Calculated properties

Task: estimate the r²SCAN result for Co₂AgAl (P6̄m2).
Answer: cell volume per atom 13.3 Å3/atom

Task: estimate the r²SCAN result for the (101̄0) surface of BeZn₂STe₂ (P6₃mc) (3.5 Å slab).
Answer: electron affinity (EA) 2.97 eV

Q: What does GGA-PBEsol give for a beryllium-for-tellurium substitution (Be_Te) in TeO₃ (R3̄c) (site fraction 1/8)?
A: The substitution energy E_sub is 4.74 eV.

Task: estimate the PBEsol+SOC result for the (100) surface of TbNi₂P₂ (I4/mmm) (5.7 Å slab).
Answer: magnetic moment 1.18 Bohr magnetons per atom

Task: estimate the HSE06 result for the (110) surface of RuB₂ (Pmmn) (9.7 Å slab) (remark: doubtful: it includes the strain energy of another functional's geometry).
Answer: surface energy per unit area 2.36 J m⁻²

Task: estimate the PBEsol+D3(BJ) result for a neutral missing strontium atom (V_Sr) in Sr₂Ag₄ZnAl₃ (P4̄m2) (40-atom supercell, elemental reference states) (remark: doubtful: it includes the strain energy of another functional's geometry).
Answer: E_form 3.96 eV

Task: estimate the HISS result for the (001) surface of Pd₂Au₂Al (I4/mmm) (9.0 Å slab) (remark: doubtful: it includes the strain energy of another functional's geometry).
Answer: surface energy per unit area 0.96 J m⁻²

Q: What does r²SCAN give for a neutral missing nitrogen atom (V_N) (site 7 of 7) in Ga₄Al₄N₇P (Cm) (32-atom host supercell)?
A: The average outward movement of the atoms coordinating the defect site is -0.011 Å and the max. displacement of host atoms is 0.220 Å.

Q: What does r2SCAN+SOC give for the (100) surface of BaNbRhAs2 (I-4m2) (6.1 Å film)?
A: The electron work function is 3.41 eV.

Task: estimate the HSE06 result for PtAu₃ (Pmmm).
Answer: DOS near EF (about ±0.2 eV) 0.291 states/eV per atom and avg. Fermi velocity vF 9.868 10⁵ m/s

Q: What does HSE06 give for a neutral aluminum antisite on the scandium site (Al_Sc) (8-fold site) in Sc₃Cu₂Al (P4/mmm) (24-atom host supercell)?
A: The DOS near EF (about ±0.4 eV) is 0.456 states/eV per atom.

Task: estimate the r²SCAN result for an indium-for-mercury substitution (In_Hg) in MgHg₂S₃ (Imm2) (site fraction 1/10).
Answer: a 4.164 Å, length of lattice vector b 12.42 Å, cell length c 5.823 Å, average nearest-neighbor distance at the 4-coordinate dopant site 2.500 Å and ΔV_atom/V_atom 1.147 %

Q: What does LDA give for Sb substituting for Se (site 3 of 4) in HfZr2TaSe8 (P2/m) (1 in 16)?
A: The DOS near EF (about ±0.4 eV) is 0.303 states/eV per atom.

Task: estimate the N12 result for a neutral tantalum self-interstitial (Taᵢ) in Ta₅WAl₂C₄ (P3̄m1) (48-atom supercell, elemental reference states) (remark: doubtful: it includes the strain energy of another functional's geometry).
Answer: E_form 2.58 eV

Task: estimate the r²SCAN result for La₂Pd₄InAl₃ (C222).
Answer: DOS near EF (about ±0.4 eV) 0.625 states/eV per atom

Task: estimate the HSE06 result for a gallium-for-tin substitution (Ga_Sn) in Y₄CSn₂ (I4/mmm) (site fraction 1/10).
Answer: theoretical energy separation between the highest filled and lowest empty states 0.000 eV